Calculated properties

Q: What does HISS give for an O vacancy with extra H near the In-terminated InP(001)/Al₂O₃ interface (0.1 Å into the amorphous Al2O3 from interface 1, the upper cation-terminated (001) face of InP against Al2O3) (remark: one site in one model; the passivant doesn't stay bonded at the defect; a nearby site is lower; a lower state of another sort isn't counted; includes a wider rearrangement of the stack; the same calculation in HSE06 missed its lab check)?
A: The E_t − E_v (+3/+1), InP is 1.08 eV.

Q: What does HSE give for a regular Si-O bond near the interface of Si₄O₅N₂ on Si(001) (1.4 Å into the amorphous Si4O5N2 from interface 1, total charge 0, reaction: among the atoms of Si-O + H2O, a step that breaks O-H and forms Si-O and O-H) (remark: one path at one site in one model; a more direct path may be much lower; an end point may not be fully relaxed; not checked against measurements)?
A: The E_TS − E(site⁰) − E(H₂O, gas) is 1.76 eV.

Q: What does r2SCAN+rVV10//rev-vdW-DF2 give for the reaction Si2H6* → SiH3SiH2* + H* on Si-terminated NbSi2(10-12) precovered with 7.8 CH3O per nm² (1.53 nm² cell) (remark: the same calculation in rev-vdW-DF2 missed its lab check on clean surfaces' barriers; the surface itself rearranges; the barrier may be far too high, as the top wasn't joined to the reactant; no saddle, as the path falls straight to the products)?
A: The maximum energy along the proposed reaction path, relative to the gas-phase reactant is 0.86 eV.

Q: What does r2SCAN ΔSCF on r2SCAN+rVV10 geometries give for a Ta atom (in C16H40N4Ta, which has no bond to the surface; bonded to 4 N) of reacted Ta(NtBu)(NEt2)3 (turned into C16H40N4Ta (with H from the slab, with no bond to the surface)) on Ru(0001) with 1 ML of H in fcc sites (coverage 0.63 per nm²) (remark: not checked against measurements; other products may be lower; less sure for a transition metal in a compound)?
A: The initial-state part of the Ta 4f7/2 shift (relative to Ta bonded to 4 N in gaseous Ta(NtBu)(NEt2)3, after adding the adsorbate-free surface's work function) is 2.46 eV.

Task: estimate the ωB97X-D3(BJ) result for the protolytic elimination of HF from Ti(CH₃O)₂F₂ + CH₃OH to form Ti(CH₃O)₃F in the gas phase.
Answer: entropy of the singlet transition state relative to the separated reactants at 298 K and 1 bar -181.0 J/(mol K) and zero-point energy of the singlet transition state relative to the separated reactants -2.5 kJ/mol

Q: What does r²SCAN give for aluminum diffusing by the vacancy mechanism in cubic hafnium(IV) carbide (Fm-3m) (on Hf's site, paired with a vacancy of Hf) (remark: not checked against measurements; a lower path may be missing; activation energies built on it missed their lab check)?
A: The E_m (3D) is 5.02 eV and the peak energy of the highest impurity–vacancy exchange step, measured from the most strongly bound impurity–vacancy pair is 3.54 eV.

Q: What does HSE give for a substitutional technetium impurity at the silicon site (Tc_Si) in zinc-blende Si₀.₅Ge₀.₅ (F-43m) (an ordered alloy, in its lowest form at each charge) (remark: not checked against measurements)?
A: The charge-state +1 relaxation volume, Fermi level pinned to the valence band edge is 4.6 Å3, the relaxation volume at charge +1, Fermi level at the bottom of the conduction band is 1.8 Å3, the strain derivative of the defect formation energy, dE_f/dε, for biaxial tension in the (001) plane, q = +1, E_F at the VBM is -31 meV/% and the rate of change of formation energy with axial tensile strain, stress applied along [110] only, charge +1, electron chemical potential at the valence band maximum is -15 meV/%.

Task: estimate the TASK on r2SCAN+rVV10 geometries result for 2H-MoS₂:F (P63/mmc, [F] = 7.7×10²⁰ cm⁻³, 2.08% of S sites) (bulk layered crystal, periodic array of neutral dopants, at the undoped r2SCAN+rVV10 lattice, site symmetry m, no spin-orbit coupling) (remark: not checked against measurements; another form is close in energy, and other methods may prefer it).
Answer: computed mean in-gap impurity-band position ⟨E_IB⟩ − E_VBM (majority spin) 0.35 eV, computed lowest energy of the dopant-induced majority-spin band in the gap, referenced to the top of the valence band 0.31 eV, computed in-gap impurity band (IB) upper edge for majority spin (VBM = 0) 0.37 eV, electron occupancy of the in-gap impurity band in the majority-spin channel 100 %, proportion of the impurity-induced majority-spin gap states residing on fluorine 5 % and contribution of the atoms neighboring F to the majority-spin in-gap impurity band 64 %

Q: What does r2SCAN molecular dynamics give for the recoil ejection of HfF from the surface of a-HfO₂, initially bare, with O swapped for 2 F at 0.8 nm⁻² (kick along the outward normal to the group HfF as a whole with ligands that it shared with its neighbours, which has 5 Hf-O and 1 F-Hf bonds to the surface and whose Hf lies 1.08 Å below the highest atom, 1.19 nm² cell at 0 K, one trajectory after a recoil of 20.49 eV, the departing fragment being the kicked atoms with any ligands that hung on them, less any that have broken away) (remark: a learned potential made the glass)?
A: The local magnetic moment of the ejected fragment (atomic spheres) at 108.02 fs is 0.00 Bohr magnetons, the local magnetic moment of the ejected fragment (atomic spheres) at 136.25 fs is 0.00 Bohr magnetons, the local magnetic moment of the ejected fragment (atomic spheres) at 163.72 fs is 0.00 Bohr magnetons, the local magnetic moment of the ejected fragment (atomic spheres) at 194.13 fs is 0.00 Bohr magnetons and the local magnetic moment of the ejected fragment (atomic spheres) at 233.54 fs is 0.00 Bohr magnetons.

Task: estimate the HSE06 on r2SCAN geometries result for an O atom (bonded to 2 In and 1 Ga; 3.49 Å from the defect) at interstitial H (charge -1; as a hydroxyl; nearest metals In at 2.3 Å, In at 2.4 Å, In at 2.7 Å, In at 2.9 Å and In at 2.9 Å) in indium gallium oxide (amorphous, 3 In per 1 Ga) (remark: such values missed their lab check; a learned potential made the glass; metals trap two of the electrons, and in HSE06 such forms are almost never as stable as charge +1).
Answer: oxygen-17 quadrupolar coupling C_Q 5.96 MHz

Task: estimate the r2SCAN+rVV10 result for the etch step (*Ge)(*GeH)2Ge(OH) + H2O(g) → (*Ge)(*GeH)Ge(OH)2 + *GeH2 (H2O breaking the Ge-Ge chain bond) on Ge(110) surface with each topmost Ge atom bonded to one H atom (1.36 nm² cell) (remark: this method missed its lab check on barriers).
Answer: activation energy E_a with respect to the adsorbed reactant state 2.05 eV, TS energy relative to isolated reactants 1.69 eV and backward activation energy E_a,b 0.85 eV

Q: What does RPBE//r2SCAN+rVV10 give for the reaction SbH3(g) → SbH2* + H* (dissociative adsorption) at the two atoms of one dimer (bare As and bare As) on GaAs (001) (clean, c(4x4) beta reconstruction) (the dimer is the middle one of its block, 1.28 nm² cell) (remark: not checked against measurements)?
A: The ΔE_ads before reaction (negative if bound) is 0.15 eV.

Q: What does RPBE ΔSCF on r2SCAN+rVV10 geometries give for a C atom (bonded to H, 2 C and Ru; C-C 1.41 to 1.43 Å, C-Ru 2.27 Å; one of 5 alike) of intact adsorbed RuCp2 on bare (111)-oriented rhodium surface (coverage 1.01 per nm²) (remark: not checked against measurements; partly dissociated, with a bond stretched by over 18%; at best metastable, as a reacted form is lower)?
A: The work-function-corrected C 1s BE shift (adsorbate-free surface Φ added) relative to C bonded to H, 2 C and Ru in gas-phase Ru(C5H5)2 is -0.58 eV.

Q: What does r2SCAN ΔSCF on r2SCAN+rVV10 geometries give for a C atom (in a molecule with no bond to the surface; bonded to 3 H and C) of intact adsorbed Si(nPr)(OMe)3 on β-Si3N4(0001) with 6.0 NH2 and 6.0 NH per nm² (coverage 0.67 per nm²) (remark: not checked against measurements)?
A: The core-level C 1s binding-energy shift (relative to C bonded to 3 H and C in gaseous Si(nPr)(OMe)3) is -1.05 eV, the initial-state part of the C 1s shift (relative to C bonded to 3 H and C in gaseous Si(nPr)(OMe)3) is -0.13 eV and the final-state (screening) part of the C 1s shift (relative to C bonded to 3 H and C in gaseous Si(nPr)(OMe)3) is -0.92 eV.

Q: What does r²SCAN give for Co on Zr's site at the I2 stacking fault on (0001) in Zr (P63/mmc)?
A: The magnetic moment of the cobalt atom on the lattice site closest to the fault is 1.98 Bohr magnetons and the magnetic moment of Co far from the fault is 1.72 Bohr magnetons.

Q: What does PBEsol on r2SCAN+rVV10 geometries give for perovskite SrZrO₃ with 1 Bi_Sr and 1 Li_Sr substitutions in 8 formula units (lowest arrangement found, stress-free, space group Pm, pseudocubic axes a ≤ b ≤ c) (remark: this method missed its lab check)?
A: The optical relative permittivity parallel to a is 4.86, the ε_∞ along b is 4.79 and the ε_∞ along c is 4.88.

Q: What does r2SCAN+rVV10 give for the reaction S-H* + AlMe3 → S-AlMe2* + CH4 (first ligand exchange) on zinc-blende ZnS(110), with one H2S for each top Zn, a third of them split into SH and H (1.22 nm² cell) (remark: the reference surface relaxed to a lower form)?
A: The transition-state interatomic distance of the H–C bond made in the reaction is 1.59 angstrom, the transition-state interatomic distance of the Al–S bond made in the reaction is 3.57 angstrom, the R(S-H) in the transition-state geometry, bond broken is 1.57 angstrom, the R(Al-C) in the transition-state geometry, bond broken is 2.08 angstrom and the ν_i(TS), lower bound is 785 1/cm.

Task: estimate the r2SCAN+rVV10//rev-vdW-DF2 result for atomic H on Si-terminated PtSi(011) (b < a < c setting) with 10.1 Si per nm² preadsorbed (1.58 nm² cell) (remark: the same calculation in rev-vdW-DF2 missed its lab check on clean surfaces).
Answer: ΔE_form, H₂(g) reference -0.52 eV and adsorption energy relative to that on the clean surface (positive = destabilized) 0.30 eV

Q: What does r²SCAN give for an In atom (bonded to 4 O and 1 H; to 5 O without the defect; 1.91 Å from the defect) at interstitial H (charge -1; as H on metal; nearest metals In at 1.8 Å, In at 1.9 Å, In at 3.0 Å, In at 3.4 Å and Zn at 3.7 Å) in indium zinc oxide (amorphous, 2 In per 1 Zn) (remark: not checked against measurements; a learned potential made the glass; usually not the lowest form at this charge; includes a lasting rearrangement of the glass; without the cell's charged background, about 0.2 eV higher per unit of positive charge; with the core hole its sign may differ)?
A: The In 1s XPS binding energy shift (initial-state approximation) referenced to the mean of all In sites in the defect-free film is 0.05 eV and the initial-state chemical shift of the In 1s XPS binding energy from the same atom's defect-free value is 0.29 eV.

Task: estimate the rev-vdW-DF2 result for N(CH3)2 adsorbed on Mo/Si-terminated tetragonal MoSi2(110) (remark: this method missed its lab check).
Answer: formation energy referenced to gas-phase CH₄, NH₃ and H₂ 1.07 eV

Q: What does LDA give for ZrSSe over SnSe₂ (Se, Zr and S planes from the bottom up) under AbC AcB-to-AbC BaC sliding (sites lettered from the bottom, anions in capitals, strained to a common lattice) (remark: not checked against measurements)?
A: The ideal interlayer shear strength for sliding from AbC BaC stacking is 443 MPa.

Q: What does rev-vdW-DF2//r2SCAN+rVV10 give for the reaction O-Si(SiCl3)Cl2* + OH → O-Si(SiCl3)Cl(OH)* + Cl (ligand's substitution by a radical; following O-H* + Si2Cl6 → O-Si(SiCl3)Cl2* + HCl; the grafted Si is bonded to one O of the surface; SiCl3 = trichlorosilyl) on OH-terminated α-cristobalite SiO₂(101) with 4.9 OH nm⁻² as single silanols (1.63 nm² cell) (remark: not checked against measurements; a barrierless path may exist)?
A: The reaction barrier with respect to the adsorbed initial state is -0.04 eV, the TS energy relative to isolated reactants is -0.42 eV, the ΔE‡_rev (adsorbed products → TS) is 0.80 eV and the overall kinetic barrier (largest E_later − E_earlier over all pairs of states, counting desorption) is 0.38 eV.

Q: What does G0W0@ωB97X-D3(BJ)//ωB97X-D3(BJ) give for gaseous Si(OMe)2(OtBu) (name: (tert-butoxo)dimethoxosilicon) (remark: not checked against measurements)?
A: The binding energy of occupied level 7, counted from the highest, with levels of like energy grouped is 12.3 eV, the binding energy of occupied level 8, counted from the highest, with levels of like energy grouped is 12.8 eV, the binding energy of occupied level 9, counted from the highest, with levels of like energy grouped is 13.2 eV, the binding energy of occupied level 10, counted from the highest, with levels of like energy grouped is 13.7 eV, the binding energy of occupied level 11, counted from the highest, with levels of like energy grouped is 14.2 eV and the binding energy of occupied level 12, counted from the highest, with levels of like energy grouped is 15.2 eV.

Task: estimate the PBEsol + harmonic transition-state theory on rescaled r2SCAN geometries and vibrations result for fluorine interstitial migration in trigonal divanadium nitride (P-31m) (in the fastest direction, within the (001) plane, under 1 bar of F2, as if the solution stayed dilute and no compound formed) (remark: not checked against measurements; reaching this path from the most stable site may cost more).
Answer: log10 permeability in atoms/(m·s) at 100 °C 12.3, log10 permeability in atoms/(m·s) at 400 °C 14.5 and log10 permeability in atoms/(m·s) at 800 °C 15.7